* gaseous Hf(NH2)3(NMe2), name: triamido(dimethylamido)hafnium: binary-encounter-Bethe (BEB) theory on Hartree-Fock orbitals with an ωB97M-V threshold (remark: not checked against measurements; Hartree-Fock's electronic state may differ from DFT's) peak total electron-impact ionization cross section 19.9 Å², electron energy at the peak of the ionization cross section 76 eV
* CH3Cl adsorbed on Si-terminated CoSi2(111): optB88-vdW//rev-vdW-DF2 (remark: the same calculation in rev-vdW-DF2 missed its lab check on binding energies) harmonic free energy of adsorption at 10 Pa (200 °C) 0.67 eV, harmonic free energy of adsorption at 10 Pa (300 °C) 0.87 eV, harmonic free energy of adsorption at 10 Pa (400 °C) 1.06 eV
* AlH$_{2}$Cl* → AlHCl* + H* on Mo(110): rev-vdW-DF2 (remark: this method puts whole depositions too far uphill) reaction energy (each species adsorbed separately) -0.25 eV
* beryllium-doped P6₃mc GaN with 1.39% substitution on the gallium sublattice (6.1×10²⁰ dopant atoms/cm³), periodic array of neutral dopants, at the undoped r2SCAN lattice, no spin-orbit coupling: LAK on r2SCAN geometries (remark: not checked against measurements) shift of the valence band edge on doping (aligned at the host's cores) 0.055 eV, spectral weight kept by the valence band edge 93 %, share of the valence band edge on Be 0.3 %, shift of the conduction band edge on doping (aligned at the host's cores) 0.042 eV, spectral weight kept by the conduction band edge 100 %, share of the conduction band edge on Be 0.2 %
* nickel disilicide, close-packed ledge of type A, with a fourfold microfacet, on (111)-oriented surfaces, fluorite structure, unreconstructed, terrace ending in a whole Si-Ni-Si layer, one layer high, from the vicinal (112) surface with terraces 8.8 Å wide, third lowest-energy edge termination in PBEsol at midway chemical potentials, whose least coordinated atom is Ni with 4 neighbours, with 1 fewer Si atom per period than the crystal and its terraces would have: LDA on rescaled PBEsol geometries (remark: rough, as it depends on the slab's thickness; such dipoles came out smaller than the few measured ones) step dipole moment per period (positive if it lowers the work function) 0.006 D
* wet-etch step in which HF in water breaks the Si-Ge bond of the SiGe cluster model SiH$_{2}$(OH)-GeH$_{3}$, 3 further explicit waters, etchant at 1 mol/L, associative path: PBE0-D3(BJ)/SMD//B3LYP-D4 (remark: this method missed its lab check) Gibbs energy of the reactant complex relative to the separated reactants (25 °C) 15.3 kJ/mol, Gibbs energy of the first intermediate relative to the separated reactants (adduct, 25 °C) 56.0 kJ/mol, Gibbs energy of the second transition state relative to the separated reactants (Si-Ge breaks, 25 °C) 64.7 kJ/mol, Gibbs energy of the second intermediate relative to the separated reactants (with the bond broken and a new group on the center, 25 °C) 51.9 kJ/mol, Gibbs energy of the product complex relative to the separated reactants (25 °C) -71.1 kJ/mol
* β-silicon nitride (space group P6$_{3}$/m), Pt$_{\mathrm{i}}$ center, charge -1, spin 1/2, about C3h symmetry, nucleus: Si with 4 N at 1.73 to 1.74 Å, 6.06 Å from the atom with the most spin, mean of 6 alike: DFT-HSE06 (remark: this charge is never the stable one; the isotropic part lacks core polarization) principal ²⁹Si hyperfine value (smallest in size) -1.30 MHz, principal ²⁹Si hyperfine value (middle in size) -1.32 MHz, principal ²⁹Si hyperfine value (largest in size) -1.46 MHz
* otherwise H-terminated Si(001)-2×1 with −3.0% in-plane strain, reaction Cl* + H* → HCl(g) (recombinative desorption) at the two atoms of one dimer (Si-Cl and Si-H), 2.22 nm² cell: RPBE//r2SCAN+rVV10 (remark: not checked against measurements) reaction energy (to the separated products) 2.44 eV, reaction energy (to the adsorbed products, before desorption) 2.49 eV, desorption energy of the gaseous product -0.05 eV
* monoclinic zirconia, H$_{\mathrm{i}}$–C$_{\mathrm{O}}$ center, charge +1, at a 3-fold site of O, C1 symmetry, local vibrational mode: the 2nd highest of 3, a bend or wag of H across its bond to C: PBEsol at r2SCAN's lattice harmonic wavenumber 1314 cm-1
* Ni substituting for Al at the coincidence interface of NiAl(110) with Si-terminated 3C-SiC(111), one antisite atom per 1.16 nm², matched at 10:14 surface cells, rotated by 10.9°, SiC strained by 1.4% and -0.6%: DFT-r2SCAN (remark: not checked against measurements; an idealized interface, with no sites tried inside the SiC) free-surface segregation energy from a substitutional site in bulk NiAl (negative if bound) (antisite atom on the NiAl fracture surface) -0.02 eV
* Cu (space group Fm-3m), La on Cu's site: r2SCAN + defect scattering theory residual resistivity in the dilute limit 12.5 μΩ cm per at.%
* amorphous In-Ga-Zn-O (In:Ga:Zn = 5:1:6), In atom (bonded to 5 O; 3.90 Å from the defect) at an O vacancy (charge +2; the missing O was bonded to 1 In, 1 Ga and 1 Zn; nearest metals Zn at 2.4 Å, Ga at 2.7 Å, In at 2.8 Å, Zn at 3.2 Å and Zn at 3.3 Å): DFT-r2SCAN (remark: such values missed their lab check, which had only other elements; a learned potential made the glass) quadrupole coupling C_Q of ¹¹⁵In -258 MHz, field-gradient asymmetry η 0.61
* HfO2/SiO2 on Si(001) (model 2), Si atom (bonded to 1 H at 1.49 Å, 1 O at 1.64 Å and 2 Si at 2.33 Å; 0.5 Å into the Si from the Si/SiO2 interface at the channel's lower face) in a stack: r2SCAN ΔSCF on HSE06 geometries (remark: atoms' shifts narrowly missed their lab check; one small model of the interface; the frozen core made Si's shifts 12% too large in test molecules) core-level Si 2p binding-energy shift (relative to the mean line inside the Si) 1.00 eV
* HZO (space group Pc), Ga$_{\mathrm{Hf}}$–F$_{\mathrm{O}}$ center, polar orthorhombic phase, Hf and Zr in alternate (001) planes, charge 0, on the O site with 2 Hf at 2.04 to 2.13 Å and 1 Zr at 2.17 Å, atom: Ga with 6 O at 1.91 to 2.44 Å and 1 F at 2.42 Å, part of the defect: DFT-r2SCAN Bader charge of Ga (ground state) 1.98 e
* a-InGaZnO$_{4}$ obtained at a quenching rate of 270 K ps⁻¹, Zn atom (neighbours O at 1.93, 1.96, 2.17 and 2.38 Å; H at 1.66 Å; nearest metal In at 2.65 Å; 1.66 Å from the defect) at an O vacancy holding one H (charge -1; as H on metal; the missing O was bonded to 1 In, 1 Ga and 1 Zn; nearest metals Zn at 1.6 Å, In at 2.0 Å, Ga at 2.5 Å, Zn at 3.1 Å and Zn at 3.5 Å): DFT-r2SCAN (remark: not checked against measurements; a learned potential made the glass; it may ionize in a larger cell; metals trap two of the electrons, and in HSE06 such forms are almost never as stable as charge +1; includes a lasting rearrangement of the glass; without the cell's charged background, about 0.2 eV higher per unit of positive charge; with the core hole its sign may differ) initial-state Zn 1s binding-energy shift (relative to its element's mean in the defect-free film) 0.65 eV, initial-state Zn 1s binding-energy shift (relative to the same atom without the defect) 0.88 eV
* an extra Li atom in amorphous Si2N2O, charge +1, Fermi level at mid-gap, mean over cells' lowest sites: r2SCAN+rVV10 on r2SCAN geometries (remark: not checked against measurements; a learned potential made the glass; the guest binds to a flaw of the glass in some cells) solution energy (against bulk Li) -1.57 eV, solution energy (against a free Li atom) -3.19 eV